| Formula | Case | Theory | Remark | Result |
|---|---|---|---|---|
| gaseous GaMe2(AsH3)⁻ | singlet, anion of: (arsine)dimethylgallium | ωB97X-D3(BJ) | - | net atomic charge of gallium in the Hirshfeld scheme -0.14 e; net charge on each methyl ligand from Hirshfeld population analysis -0.38 e; Hirshfeld charge on the arsine ligand -0.11 e |
| gaseous Ga(acac)3⁻ | doublet, anion of: tris(acetylacetonato)gallium | ωB97X-D3(BJ) | - | net atomic charge of gallium in the Hirshfeld scheme 0.61 e; least positive Hirshfeld charge on one acetylacetonato ligand -0.92 e; most positive Hirshfeld charge on one acetylacetonato ligand -0.34 e; Hirshfeld ρs(Ga) 0.01; lowest Hirshfeld spin population on one acetylacetonato ligand 0.00; highest Hirshfeld spin population on one acetylacetonato ligand 0.97 |
| gaseous Ga(NMe2)2⁺ | singlet, cation of: bis(dimethylamido)gallium | ωB97X-D3(BJ) | - | net atomic charge of gallium in the Hirshfeld scheme 0.79 e; net Hirshfeld charge of each dimethylamido group 0.10 e |
| gaseous GaMe2(nBu)⁻ | doublet, anion of: butyldimethylgallium | ωB97X-D3(BJ) | the ion is at best metastable | net atomic charge of gallium in the Hirshfeld scheme 0.05 e; net charge on each methyl ligand from Hirshfeld population analysis -0.34 e; Hirshfeld charge on the butyl ligand -0.37 e; Hirshfeld ρs(Ga) 0.72; Hirshfeld spin population per CH3 ligand 0.09; Hirshfeld spin population on the butyl ligand 0.10 |
| gaseous GaCl2⁺ | singlet, cation of: gallium dichloride | ωB97X-D3(BJ) | - | net atomic charge of gallium in the Hirshfeld scheme 0.89 e; Hirshfeld (stockholder) charge of each Cl atom 0.06 e |